Calculated properties

According to PBEsol, the band of the rock of SH2 bonded to Zn (mixed with the wag of SH2 bonded to Zn; 2 modes per cell) at the reacting site after the step S-H* + SiMe3(NMe2) → S-SiMe3* + HNMe2 on zinc-blende ZnS(110), with one H2S for each top Zn, a third of them split into SH and H (1.2 nm² cell) (remark: not checked against measurements; the product may have lower forms) has an I_IR per cell (E ⊥ surface) of 0.5 km/mol.